Simulation summary

When the (11-20) surface plane of TbCsS2 (R-3m, No. 166) (8.1 Å slab) is calculated with PBEsol, the mean nearest-neighbour distance is 2.825 Å, the slab thickness between the outermost nuclei is 6.819 Å and the shortest nearest-neighbor distance is 2.576 Å.